CaB$_2$SiO$_6$ (No. 148) by DFT-PBEsol (remark: doubtful) => hole mass (harmonic mean over directions) 2.864 m_e